DFT results

When WRu$_{4}$Al$_{3}$ (Cmmm) is calculated with SG4, the density of electronic states g(E) within roughly 0.4 eV on either side of the Fermi level is 0.328 states/eV per atom.
When Pt2Al (Pnma) (+2.4% biaxial strain in the (010) plane) is calculated with MN12-SX, the density of electronic states g(E) within roughly 0.4 eV on either side of the Fermi level is 0.265 states/eV per atom.
We ran DFT-LDA on Zr$_{2}$FeNi$_{9}$ (P4/mmm) and found that its density of electronic states g(E) within roughly 0.4 eV on either side of the Fermi level is 0.548 states/eV per atom, its DOS spin polarization near E$_{F}$ is -21.50 % and its maximum atom-resolved spin moment is 3.023 μB.
We ran N12 on Y$_{3}$Sc$_{2}$SiTe$_{5}$ (C2/m) ((010) biaxial strain, ε = +0.8%) and found that its density of electronic states g(E) within roughly 0.4 eV on either side of the Fermi level is 0.328 states/eV per atom.
We ran GGA-PBEsol on NiNbGe2 (P4/nmm) (spins alternating (001) planes) and found that its density of electronic states g(E) within roughly 0.4 eV on either side of the Fermi level is 0.599 states/eV per atom, its maximum atom-resolved spin moment is 0.258 μB and its energy with respect to the ferromagnetically initialized state is -4.33 meV per Ni atom.
When Y5Sn3N8 (R-3m) is calculated with MS1, the density of electronic states g(E) within roughly 0.4 eV on either side of the Fermi level is 0.422 states/eV per atom.
We ran GGA-PBEsol on Co2AgCu (Cm) and found that its density of electronic states g(E) within roughly 0.4 eV on either side of the Fermi level is 0.829 states/eV per atom, its DOS spin polarization near E$_{F}$ is -54.07 %, its maximum atom-resolved spin moment is 1.613 μB and its energy per atom referenced to the P4mm atomic arrangement is 6.402 meV atom⁻¹.
When Pt$_{5}$Al$_{6}$ (Immm) is calculated with DFT-LDA (remark: doubtful: the average over energy may be far from the value at the Fermi level itself, and can even change the other way), the density of electronic states g(E) within roughly 0.4 eV on either side of the Fermi level is 0.308 states/eV per atom.
When CoCu$_{4}$Sn$_{7}$ (Cmm2) is calculated with r²SCAN, the density of electronic states g(E) within roughly 0.4 eV on either side of the Fermi level is 0.480 states/eV per atom.
We ran GGA-PBEsol on Hf$_{2}$Ni$_{4}$ZnGa (P312) and found that its density of electronic states g(E) within roughly 0.4 eV on either side of the Fermi level is 0.594 states/eV per atom and its energy per atom referenced to the P$\bar{3}$m1 atomic arrangement is 0.028 meV atom⁻¹.
We ran GGA-PBEsol on Ti$_{2}$CrPt$_{9}$ (P4/mmm) ((110) biaxial strain, ε = -1%) and found that its density of electronic states g(E) within roughly 0.4 eV on either side of the Fermi level is 0.697 states/eV per atom, its DOS spin polarization near E$_{F}$ is 44.28 %, its maximum atom-resolved spin moment is 2.992 μB, its strain energy is 4.544 meV atom⁻¹ and its mean biaxial stress (tension positive) is -4.856 GPa.
We ran r²SCAN on VAu$_{2}$ (Cmcm) ((010) biaxial strain, ε = +1.2%) and found that its density of electronic states g(E) within roughly 0.4 eV on either side of the Fermi level is 0.550 states/eV per atom.
When MoSnS$_{4}$ (Pmmn) is calculated with r²SCAN, the density of electronic states g(E) within roughly 0.4 eV on either side of the Fermi level is 0.384 states/eV per atom.
We ran DFT-LDA on TaTe$_{2}$ (P6$_{3}$/mmc) and found that its density of electronic states g(E) within roughly 0.4 eV on either side of the Fermi level is 0.632 states/eV per atom.
When Fe$_{5}$Co$_{6}$In (Immm) is calculated with HISS, the density of electronic states g(E) within roughly 0.4 eV on either side of the Fermi level is 0.163 states/eV per atom, the DOS spin polarization near E$_{F}$ is 31.49 % and the maximum atom-resolved spin moment is 3.334 μB.
We ran HISS on SrCa$_{3}$Pt$_{2}$Pd (R$\bar{3}$m) (ordered R$\bar{3}$m structure with 50% unlike-atom pairs) and found that its density of electronic states g(E) within roughly 0.4 eV on either side of the Fermi level is 0.267 states/eV per atom.
When HfSnTe₄ (P3̄m1) (pressurized to 8 GPa) is calculated with BEEF-vdW, the density of electronic states g(E) within roughly 0.4 eV on either side of the Fermi level is 0.432 states/eV per atom.
When TaNb$_{2}$Ni$_{2}$Al$_{7}$ (Cm) (+2% biaxial strain in (100), no Poisson relaxation) is calculated with GGA-PBEsol, the density of electronic states g(E) within roughly 0.4 eV on either side of the Fermi level is 0.645 states/eV per atom, the strain energy is 12.03 meV atom⁻¹ and the mean biaxial stress (tension positive) is 6.240 GPa.
When WNbSeTe$_{3}$ (P3m1) (+2.25% [1$\bar{1}$00]/[11$\bar{2}$0] shear strain) is calculated with rev-vdW-DF2, the density of electronic states g(E) within roughly 0.4 eV on either side of the Fermi level is 0.510 states/eV per atom, the strain energy is 0.941 meV atom⁻¹ and the shear stress σ$_{s}$ is 0.611 GPa.
We ran LDA (VWN) on Pd2CuSn (Pmmn) and found that its density of electronic states g(E) within roughly 0.4 eV on either side of the Fermi level is 0.387 states/eV per atom.
When TaZrTi$_{2}$O$_{8}$ (P422) is calculated with GGA-PBEsol, the density of electronic states g(E) within roughly 0.4 eV on either side of the Fermi level is 0.419 states/eV per atom, the DOS spin polarization near E$_{F}$ is 58.89 % and the maximum atom-resolved spin moment is 0.395 μB.
We ran HSE on Sc3As2Se (P63/mmc) and found that its density of electronic states g(E) within roughly 0.4 eV on either side of the Fermi level is 0.246 states/eV per atom.
We ran vdW-DF-C09 on Ti$_{2}$O$_{3}$ (Ia$\bar{3}$) and found that its density of electronic states g(E) within roughly 0.4 eV on either side of the Fermi level is 0.722 states/eV per atom, its DOS spin polarization near E$_{F}$ is 48.20 % and its maximum atom-resolved spin moment is 0.953 μB.
When CSi$_{5}$ (P3m1) is calculated with LAK, the density of electronic states g(E) within roughly 0.4 eV on either side of the Fermi level is 0.055 states/eV per atom.